Computed values

formula	space group	case	functional	remark	result
B2 VRu	Pm-3m	(110) surface, 10.5 Å film	r²SCAN+SOC	-	E_vac − E_F 4.67 eV
monoclinic Ba1 Bi1 Cl1 Sr1	Cm	-	rev-vdW-DF2	doubtful	electron effective mass 0.18 m_e